DFT results

## gas-phase reaction InEt3 → InEt2 + Et
CCSD(T)//PBE0-D3(BJ) results
remark: not checked against measurements
enthalpy of bond dissociation at 298 K: 241.6 kJ/mol

## the gas-phase reaction CoCp(C2Me2)(CO) → CoCp(CO) + butyne, C2Me2: 2-butyne, butyne: 2-butyne
r2SCAN-D4//PBE0-D3(BJ) results
remark: this method missed its lab check
enthalpy of bond dissociation at 298 K: 126.9 kJ/mol

## gas-phase reaction AlCl3 → AlCl2 + Cl
PBE0-D3(BJ) results
remark: not checked against measurements
enthalpy of bond dissociation at 298 K: 468.3 kJ/mol
reaction entropy at 298 K and 1 bar: 142 J/(mol K)

## gas-phase reaction NbPhF4 → NbF4 + Ph
r2SCAN-D4//PBE0-D3(BJ) results
remark: not checked against measurements
enthalpy of bond dissociation at 298 K: 271.9 kJ/mol